Computed values

formula, system, functional, remark, result
x = 1.75 composition of a-SiOₓ modeled by Si40O70, "reaction Si-Si + HF → Si-F + H-Si of one molecule with one Si-Si bond, reaction at one typical bond 2.32 Å long, with 3 O and 1 Si around the attacked silicon and 2 O and 2 Si around the outgoing one, whose remaining bonds lie 106°, 106° and 117° from the reacting bond", transition-state theory on r²SCAN+rVV10, not checked against measurements; the glass is a bond-switching model; other bonds change too; may be several orders of magnitude too high; no tunnelling or back reaction, "log10 of the first-order rate constant in s⁻¹ at 25 °C for a molecule adjacent to the bond -16.9; log10 of the reaction rate per bond in s⁻¹ at 25 °C, in equilibrium with the gas at 1 bar -23.7"
glassy Hf2Si2O5N2, "reaction Si-N + H2O → Si-OH + H-N of one molecule with one Si-N bond, attack at Si bearing 2 O and 2 N, one 1.69 Å bond chosen as representative, leaving N attached to 3 Si with its other bonds 120° and 151° from it", transition-state theory on r²SCAN+rVV10, "not checked against measurements; a learned potential made the glass; other bonds change too; may be several orders of magnitude too high; the search is unsure in glasses with a metal; includes the molecule's move from another atom, where it may react more easily; the attacked bond doesn't fully break; no tunnelling or back reaction", log10 of the first-order rate constant in s⁻¹ at 25 °C for a molecule adjacent to the bond -37.5
amorphous SiCN:H with a hydrogen content of 39 at.% (simulation cell Si36N22C28H54), "reaction Si-C + CH3OH → Si-OCH3 + H-C of one molecule with one Si-C bond, at one 1.89 Å Si–C bond selected for a low-energy product, attacked Si coordinated by 1 H, 1 N and 2 C, leaving C by 1 H and 3 Si at 90°, 110° and 146° to that bond", transition-state theory on r²SCAN+rVV10, not checked against measurements; the glass is a bond-switching model; may be several orders of magnitude too high; no tunnelling or back reaction, "log10 of the first-order rate constant in s⁻¹ at 25 °C for a molecule adjacent to the bond -15.2; log10 of the reaction rate per bond in s⁻¹ at 25 °C, in equilibrium with the gas at 1 bar -15.2"
organosilicate glass (SiCOH) with CH3/Si = 1/3 (Si30C10O55H30 model), "reaction Si-CH3 + NH3 → Si-NH2 + CH4 of one molecule with one Si-CH3 bond, a single typical 1.83 Å bond between the attacked Si (bound to 3 O, 1 C) and the leaving C (bound to 3 H, 1 Si, angles to the bond 109°, 111°, 112°)", transition-state theory on r²SCAN+rVV10, not checked against measurements; the glass is a bond-switching model; may be several orders of magnitude too high; no tunnelling or back reaction, "log10 of the first-order rate constant in s⁻¹ at 25 °C for a molecule adjacent to the bond -30.6; log10 of the reaction rate per bond in s⁻¹ at 25 °C, in equilibrium with the gas at 1 bar -30.9"
outward diffusion of N at the Rh(111) surface, "the most weakly bound atom of an adsorbed layer of 5.3 N atoms/nm² (3 per cell), with the others left on the surface, from its most stable site up to 2.15 Å deep to that on the surface", RPBE + harmonic transition-state theory on rescaled rev-vdW-DF2 geometries and vibrations, not checked against measurements, "log₁₀ k (T = 200 °C, k in s⁻¹) 7.9; log₁₀ k (T = 300 °C, k in s⁻¹) 8.8; log₁₀ k (T = 400 °C, k in s⁻¹) 9.5"
near-surface C out-diffusion in Ir(100), "C coverage 1.7 nm⁻², lowest-energy subsurface site (depth ≤ 2.15 Å) → lowest-energy adsorption site", BEEF-vdW + harmonic transition-state theory on rescaled rev-vdW-DF2 geometries and vibrations, "the real surface reconstructs, unlike this one", "log₁₀ k (T = 200 °C, k in s⁻¹) 11.9; log₁₀ k (T = 300 °C, k in s⁻¹) 12.1; log₁₀ k (T = 400 °C, k in s⁻¹) 12.2"
outward diffusion of N at the Si-terminated IrSi(011) surface, "axes b < a < c, 1.3 N atoms/nm², from its most stable site up to 2.15 Å deep to that on the surface", rev-vdW-DF2 + harmonic transition-state theory, "not checked against measurements; a whole plane shifted sideways, so it may depend on the slab's size", "log₁₀ k (T = 200 °C, k in s⁻¹) 6.2; log₁₀ k (T = 300 °C, k in s⁻¹) 7.4; log₁₀ k (T = 400 °C, k in s⁻¹) 8.3"
indiffusion of atomic nitrogen at the nickel/silicon-terminated NiSi(111) surface, "axes b < a < c, the most weakly bound atom of an adsorbed layer of 10.4 N atoms/nm² (8 per cell), with the others left on the surface, from its most stable site up to 2.15 Å deep to that 2.15 to 4.3 Å deep", rev-vdW-DF2 + harmonic transition-state theory, "not checked against measurements; a whole plane shifted sideways, so it may depend on the slab's size; metastable, as a structure with a displaced host atom lies lower", "log₁₀ k (T = 200 °C, k in s⁻¹) -6.4; log₁₀ k (T = 300 °C, k in s⁻¹) -3.0; log₁₀ k (T = 400 °C, k in s⁻¹) -0.6"
inward diffusion of C at the Ru/Si-terminated CsCl-type RuSi(110) surface, "C areal density 1.4 nm⁻², initial state: most stable surface site, final state: most stable subsurface site no deeper than 2.15 Å", rev-vdW-DF2 + harmonic transition-state theory, not checked against measurements, "log₁₀ k (T = 200 °C, k in s⁻¹) 2.2; log₁₀ k (T = 300 °C, k in s⁻¹) 4.1; log₁₀ k (T = 400 °C, k in s⁻¹) 5.4"
amorphous SiCN:H with a hydrogen content of 21 at.% (simulation cell Si46N32C26H28), "reaction Si-N + H2O → Si-OH + H-N of one molecule with one Si-N bond, for a single 1.84 Å bond selected for its low transition-state energy, attacked Si coordinated by 1 N and 3 C, leaving N by 3 Si at 84° and 132° to that bond", transition-state theory on r²SCAN+rVV10, not checked against measurements; the glass is a bond-switching model; this glass's gap and easiest reactions may be those of defects; no tunnelling or back reaction, "log10 of the first-order rate constant in s⁻¹ at 400 °C for a molecule adjacent to the bond 8.6; log10 of the reaction rate per bond in s⁻¹ at 400 °C, in equilibrium with the gas at 1 bar 4.6; log10 of the first-order rate constant in s⁻¹ at 900 °C for a molecule adjacent to the bond 9.7; log10 of the reaction rate per bond in s⁻¹ at 900 °C, in equilibrium with the gas at 1 bar 4.7"
gas-phase reaction Al(CH3)2Cp → Al(CH2)Cp + CH4, -, transition-state theory on r²SCAN-D4//PBE0-D3(BJ) with Lindemann falloff, the same calculation in ωB97M-V missed its lab check on main-group rates, log10(k/s⁻¹) at 300 °C and 100 Pa N2 -13.8
inward diffusion of H at the ferromagnetic Co(0001) surface, "H areal density 2.1 × 10¹⁴ cm⁻², depth 0–2.15 Å → 2.15–4.3 Å, lowest-energy subsurface site in each range, w/o tunneling", BEEF-vdW + harmonic transition-state theory on rescaled rev-vdW-DF2 geometries and vibrations, -, "log₁₀ k (T = 200 °C, k in s⁻¹) 7.2; log₁₀ k (T = 300 °C, k in s⁻¹) 8.2; log₁₀ k (T = 400 °C, k in s⁻¹) 9.0"